formula & case & method & remark & Bader effective charge of carbon in the ground state [e] & Bader charge on C in the core-hole state, including the charge of the hole [e] & adsorbate Bader electron gain in the core-hole state (overstates charge transfer) & full span of initial-state C 1s XPS shifts within the set of like atoms (highest − lowest) [eV] \\
\hline
clean AlN(10-10) slab & C atom (bonded to 3 H and C; 2.4 Å above the adsorbate-free surface's top heavy atom; one of 2 alike) of intact adsorbed AlEt3, adsorbed at an areal density of 1.08/nm² & r²SCAN on r²SCAN+rVV10 geometries & partly dissociated, with a bond stretched by over 18%; at best metastable, as a reacted form is lower & -0.02 & -1.11 & 0.15 & 0.13 \\